First-principles data

Compound, Case, Theory, Remark, Result
amorphous oxide with a metal composition of In:Ga:Zn = 3:1:2, "O atom (bonded to 2 In and 2 Zn; 3.33 Å from the defect) at an O vacancy holding one H (charge +1; as H on metal; the missing O was bonded to 3 In and 1 Zn; nearest metals Zn at 2.0 Å, In at 2.2 Å, In at 2.5 Å, In at 2.5 Å and In at 3.6 Å)", LAK on r2SCAN geometries, such values missed their lab check; a learned potential made the glass, ¹⁷O quadrupole coupling constant (C_Q) -2.44 MHz
a-InGaZnO4 model prepared by cooling at 270 K/ps, "O atom (neighbours Zn at 1.91 Å (which has 4 O), Ga at 1.97 Å (5 O), In at 2.10 Å (5 O); 3.74 Å from the defect) at an O vacancy holding one H (charge -1; as H on metal; the missing O was bonded to 2 In and 2 Ga; nearest metals Ga at 2.1 Å, In at 2.4 Å, Ga at 2.4 Å, In at 2.8 Å and In at 3.2 Å)", HSE06 on r2SCAN geometries, "such values missed their lab check; a learned potential made the glass; it may ionize in a larger cell; metals trap two of the electrons, and in HSE06 such forms are almost never as stable as charge +1; includes a lasting rearrangement of the glass", ¹⁷O quadrupole coupling constant (C_Q) 3.97 MHz; electric field gradient asymmetry parameter 0.10
amorphous oxide with a metal composition of In:Ga:Zn = 4:2:3, "O atom (of a hydroxyl; neighbours Zn at 1.89 Å (which has 4 O), Zn at 1.93 Å (4 O); H at 0.977 Å; 0.98 Å from the defect) at interstitial H (charge +1; as a hydroxyl; nearest metals Zn at 2.4 Å, Zn at 2.5 Å, Zn at 2.6 Å, In at 2.8 Å and In at 3.6 Å)", DFT-r2SCAN, "such values missed their lab check; a learned potential made the glass; includes a lasting rearrangement of the glass; the sign means little, as η is near 1", ¹⁷O quadrupole coupling constant (C_Q) -5.72 MHz; electric field gradient asymmetry parameter 0.99
amorphous oxide with a metal composition of In:Ga:Zn = 2:2:1, "O atom (bonded to 2 In and 1 Ga; 2.34 Å from the defect) at interstitial H (charge +1; as a hydroxyl; nearest metals In at 2.6 Å, In at 2.8 Å, In at 2.9 Å, In at 3.0 Å and Ga at 3.1 Å)", DFT-r2SCAN, such values missed their lab check; a learned potential made the glass, ¹⁷O quadrupole coupling constant (C_Q) 5.99 MHz; electric field gradient asymmetry parameter 0.30